DFT results

At the DFT (r2SCAN) level, Sr3Au2Sn in P4/mmm shows a lowest optical-branch frequency at the BZ center (negative for an imaginary mode) of 43.37 cm^-1.
At the WC level, Zr<sub>2</sub>VCo<sub>3</sub> in R-3m, No. 166 shows a calculated band gap of 0.00 eV.
According to DFT (r2SCAN), Cs<sub>2</sub>PtIClBr<sub>2</sub> in Pm, No. 6 has a mean atomic volume of 42.6 Å³/atom.
According to DFT (r2SCAN), Pd<sub>3</sub>Ge in Pnma, No. 62 has a density of states N(E) averaged over approximately E<sub>F</sub> ± 0.4 eV of 0.283 states/eV per atom.
At the DFT (PBEsol) level, tin substituting for bismuth in a sheet of CuZnBi (1 out of 8) (remark: doubtful) shows a work function φ of 3.97 eV.
According to hybrid DFT (HSE06), Hf2Au2In in P42/mnm has a density of states N(E) averaged over approximately E<sub>F</sub> ± 0.4 eV of 0.422 states/eV per atom.
According to MACE-MPA-0 (machine-learned potential), HfGeO<sub>4</sub> (hafnium germanate) in P2<sub>1</sub>2<sub>1</sub>2, No. 18 has a lowest optical-branch frequency at the BZ center (negative for an imaginary mode) of 100.5 cm^-1.
At the DFT (r2SCAN) level, Hf8B5C3 in I4/mmm shows an enthalpy of formation of -0.72 eV atom⁻¹.
According to DFT (r2SCAN), SrCu<sub>3</sub> in R-3m, No. 166 has a density of states N(E) averaged over approximately E<sub>F</sub> ± 0.4 eV of 0.369 states/eV per atom.
At the r2SCAN+rVV10 level, a neutral native magnesium interstitial in Mg<sub>6</sub>NiO<sub>8</sub> in Fm-3m, No. 225 (30 atoms per supercell, pure elements as reference) shows an E<sub>f</sub> of -4.67 eV.
According to DFT (PBEsol), a (001)-oriented film of Au<sub>2</sub>Ag<sub>3</sub>Zn<sub>6</sub> (thickness: approx. 10 Å, indexing: ordered cell) has a unit-cell edge length a of 2.802 Å, a unit-cell edge length b of 12.68 Å, a mean distance to the closest neighbouring atom of 2.594 Å and a z<sub>max</sub> − z<sub>min</sub> of the atomic positions of 7.891 Å.
According to DFT (PBEsol), the (010) surface plane of LaRu<sub>2</sub>B<sub>2</sub> in Fddd, No. 70 (4.5 Å slab) has a calculated band gap of 0.00 eV.
According to DD-RSH-CAM, a neutral aluminum antisite on the indium site (site 4 of 5) in In<sub>5</sub>AlAs<sub>6</sub> in Pm, No. 6 (24 atoms per supercell) has a calculated largest E<sub>g</sub> near the Fermi energy of 0.765 eV and a calculated ε(lowest unoccupied) − ε(highest occupied) of 0.765 eV.
According to DFT (r2SCAN), the (11-20) surface plane of CaScPt<sub>2</sub>Ga<sub>2</sub> in P-3m1, No. 164 (6.6 Å slab) has a work function φ of 3.62 eV.
According to DFT (r2SCAN), the (11-20) surface plane of BaIrSbO<sub>6</sub> in P312, No. 149 (10.6 Å slab) has a surface energy σ of 0.94 J/m2.
According to MACE-MPA-0 (machine-learned potential), sulfur substituting for arsenic (site 4 of 4) in Ga<sub>3</sub>Al<sub>2</sub>PAs<sub>4</sub> in P1, No. 1 (1 out of 12) has a substitution energy E<sub>sub</sub> of -0.32 eV.
At the hybrid DFT (HSE06) level, aluminum substituting for silicon (site 4 of 5) in Ti<sub>3</sub>Si<sub>5</sub>C<sub>8</sub> in Pm, No. 6 (1 out of 10) shows a calculated largest E<sub>g</sub> near the Fermi energy of 1.277 eV, a calculated ε(lowest unoccupied) − ε(highest occupied) of 0.084 eV, a total spin magnetic moment of the cell of 1 μB and a max. atomic spin moment m<sub>s</sub> of 0.190 μB.
At the PET-OMat-S (machine-learned potential) level, the (11-20) surface plane of PtCu<sub>2</sub> in P-3m1, No. 164 (5.3 Å slab) shows a surface energy σ of 1.80 J/m2.
According to HSE06+D3, an atomically thin sheet of KSnFI<sub>2</sub> in P2<sub>1</sub>/m, No. 11 (2-layer slab) has a calculated band gap of 3.40 eV.
At the r2SCAN+SOC level, LiNbIrAl in F-43m (remark: doubtful: the gap is so narrow that the bands may be inverted) shows a hole conductivity effective mass (directional harmonic mean) of 0.275 m_e.
According to MACE-MPA-0 (machine-learned potential), a neutral tellurium monovacancy (next to 6 Sn) in InSn<sub>3</sub>Te<sub>4</sub> in P4/mmm, No. 123 (32 atoms per supercell, pure elements as reference) (remark: doubtful) has an E<sub>f</sub> of 1.56 eV.
At the DFT (r2SCAN) level, arsenic substituting for germanium in Ge<sub>2</sub>N<sub>2</sub>O in Cm, No. 8 (1 out of 12) shows a total spin magnetic moment of the cell of 1 μB and a max. atomic spin moment m<sub>s</sub> of 0.235 μB.
According to HLE17, the (0001) surface plane of Co<sub>2</sub>Si<sub>3</sub> in P-3m1, No. 164 (13.9 Å slab) has a work function φ of 5.82 eV.
At the DFT (r2SCAN) level, Pd<sub>2</sub>NiPt<sub>3</sub>Si<sub>4</sub> in Amm2, No. 38 shows an average distance from Pt to its 13 nearest neighbors of 2.769 Å.
At the DFT (r2SCAN) level, phosphorus substituting for selenium (site 1 of 2) in TiSn<sub>3</sub>S<sub>4</sub>Se<sub>4</sub> in C2, No. 5 (1 out of 8) shows a unit-cell edge length a of 12.90 Å, a unit-cell edge length b of 7.564 Å, a length of lattice vector c of 7.483 Å, a mean distance between the dopant and its 3 nearest neighbours of 2.459 Å and a relative change in volume per atom of 1.106 %.
At the DFT (PBEsol) level, MgYPd<sub>4</sub>SnPb in C2/m, No. 12 shows a calculated band gap of 0.00 eV.
At the DFT (PBEsol) level, MgCdZn<sub>2</sub>O<sub>4</sub> in R3m, No. 160 shows a calculated largest E<sub>g</sub> near the Fermi energy of 0.400 eV and a calculated ε(lowest unoccupied) − ε(highest occupied) of 0.400 eV.
According to MACE-MPA-0 (machine-learned potential), Sb substituting for Bi in Ca2BiAsO6 in Cmc21 (1 in 4) has a substitution energy E<sub>sub</sub> of -0.30 eV.
At the r2SCAN+SOC level, a neutral calcium antisite on the gold site in SrCa<sub>3</sub>Au<sub>4</sub> in P4/mmm, No. 123 (32 atoms per supercell) shows a density of states N(E) averaged over approximately E<sub>F</sub> ± 0.4 eV of 0.584 states/eV per atom.
According to DFT (r2SCAN), tin substituting for bismuth in Cs<sub>2</sub>Rb<sub>2</sub>HgBi<sub>2</sub> in R-3m, No. 166 (1 out of 8) has a unit-cell edge length a of 6.429 Å, a length of lattice vector c of 32.44 Å, a d<sub>avg</sub> (doped site to nearest atom) of 2.689 Å and a relative change in volume per atom of -0.015 %.
According to MACE-MPA-0 (machine-learned potential), Ba<sub>5</sub>BiSbO<sub>2</sub> in Cm, No. 8 has a mean atomic volume of 35.7 Å³/atom.
According to DFT (r2SCAN), Rb<sub>2</sub>CoNi<sub>2</sub>S<sub>4</sub> in Fmmm, No. 69 has a unit-cell edge length a of 5.856 Å, a unit-cell edge length b of 9.856 Å and a length of lattice vector c of 13.95 Å.